Calculated properties

formula & case & functional & remark & kinetic energy of the reflected chlorine atom [eV] & percentage of initial kinetic energy retained by the reflected chlorine [%] & polar exit angle θf of scattered Cl, measured from the normal [°] & scattering angle of reflected Cl relative to the incident direction [°] \\
\hline
bare monoclinic HfO₂(1̄11) slab & one impact of a neutral 25 eV Cl atom, incident along the normal, aimed at a point 0.1 Å from the highest Hf atom, on a line that passes 1.69 Å from O at the top and 0.10 Å from Hf 0.9 Å below the top, slab at 0 K & r2SCAN molecular dynamics & not checked against measurements; one trajectory, not a mean & 10.21 & 40.8 & 9 & 171 \\
bare Mo(110) slab & one impact of a neutral 25 eV Cl atom, incident along the normal, on a line that passes 0.87 Å from Mo at the top and 0.84 Å from Mo 2.1 Å below the top, slab at 0 K & r2SCAN molecular dynamics & not checked against measurements; one trajectory, not a mean & 6.43 & 25.7 & 37 & 143 \\